Simulation summary

compound & symmetry & system & method & IP [eV] \\
\hline
cubic lithium chloride (LiCl) & F$\bar{4}$3m & (110) slab, film thickness 7.7 Å & DFT-PBEsol & 7.60 \\
tetragonal ordered InAs$_{0.2}$Sb$_{0.8}$ (100) & I$\bar{4}$ & film thickness 5.1 Å & r2SCAN+D4 & 4.60 \\
Cs2CaCl2I2 & I4/mmm & (100) surface, 13.5 Å film & DFT-HSE06 & 5.97 \\
monoclinic SrH$_2$PbO$_2$Br$_2$ (010) & Cm & film thickness 6.0 Å & TM & 5.33 \\